## MoSi2-type Hf₂Cu [I4/mmm]
MACE-MPA-0 (a learned potential that was trained on PBE), at its own relaxed structure and not DFT's results
formation enthalpy: -0.16 eV per atom